Computed values

In2Ga2As3P (C2) by WC (remark: doubtful: it includes the strain energy of another functional's geometry) → excess enthalpy over a mechanical mixture of I-42d InGaP2 and I-42d InGaAs2 3.101 meV atom⁻¹